Calculated properties

NiAu5Pd2 (space group #21) was studied in DFT (r2SCAN), where its average distance between Au and its 12 nearest neighbours equals 2.833 angstrom.